r²SCAN gives CuCo5Te8 in F-43m an electronic DOS at the Fermi energy of 0.25 per eV per atom.